Task: estimate the RPBE result for a neutral C interstitial in Al4HfZrC5 (R3m) (33-atom cell, from the pure elements) (remark: doubtful: it includes the strain energy of another functional's geometry).
Answer: formation energy 3.23 eV

Task: estimate the RPBE result for a (11-20)-oriented surface of ordered PbS0.5Se0.5 (R-3m) (8.6 Å thick film).
Answer: electron affinity 3.29 eV

Q: What does r²SCAN give for a (001)-oriented surface of wolframite-type InTaO4 (7.8 Å thick film)?
A: The theoretical band gap is 3.23 eV.

Q: What does GGA-PBEsol give for a (001)-oriented surface of LiAgF4 (P2_1/c) (8.1 Å thick film)?
A: The surface energy is 0.19 J/m².

Q: What does GGA-PBE give for Ba2TaSnO6 (P4/mmm)?
A: The density of states within about 0.4 eV of the Fermi level is 0.092 states/eV per atom.

Q: What does GGA-PBE give for Nb3RuN4 (P3m1) (with -0.75% equibiaxial strain applied parallel to (0001))?
A: The density of states within about 0.4 eV of the Fermi level is 0.478 states/eV per atom.

Task: estimate the PW91 result for Fe substituting for Ni in NiCu3 (Fm-3m) (1 in 8).
Answer: density of states within about 0.4 eV of the Fermi level 0.563 states/eV per atom, spin polarisation near the Fermi level -12.99 %, net spin moment of the cell 2.236 μB and largest spin moment on one atom 2.655 μB

Task: estimate the GGA-PBEsol result for GeScSbS4 (F222).
Answer: volume 21.3 Å³ per atom

Q: What does RPBE give for the (101) surface of SrCo2As2 (I4/mmm) (3.8 Å film) (remark: doubtful: it includes the strain energy of another functional's geometry)?
A: The surface energy is 0.74 J/m².

Q: What does GGA-PBE give for the (110) surface of Mn2ZnAl (P4/mmm) (7.7 Å film)?
A: The density of states within about 0.2 eV of the Fermi level is 0.837 states/eV per atom, the spin polarisation near the Fermi level is -27.87 % and the largest spin moment on one atom is 3.061 μB.

Task: estimate the GGA-PBE result for a (11-20)-oriented surface of NaGeN (P6_3mc) (4.7 Å thick film).
Answer: theoretical band gap 1.17 eV

Q: What does GGA-PBEsol give for Ru2ZnSi (P4/mmm)?
A: The elastic constant C13 is 170.0 GPa, the elastic constant C33 is 309.6 GPa, the elastic constant C44 is 132.6 GPa, the Poisson's ratio (Hill average) is 0.295, the longitudinal speed of sound in a polycrystal is 6.281 km/s and the transverse speed of sound in a polycrystal is 3.386 km/s.

Task: estimate the GGA-PBEsol result for In2Ga2As3Sb (Pmm2).
Answer: volume 26.9 Å³ per atom

Q: What does LDA give for Ga substituting for Zn in CuZnO2 (P3m1) (11.1% Ga)?
A: The density of states within about 0.4 eV of the Fermi level is 0.636 states/eV per atom.

Task: estimate the GGA-PBEsol result for a neutral Ba vacancy in Ba2NbTiO6 (P4/mmm) (30-atom cell).
Answer: density of states within about 0.4 eV of the Fermi level 0.113 states/eV per atom

Q: What does RPBE give for a 2D form of VOCl (Pmmn) (1-layer)?
A: The density of states within about 0.2 eV of the Fermi level is 0.766 states/eV per atom, the spin polarisation near the Fermi level is 100 % and the largest spin moment on one atom is 1.511 μB.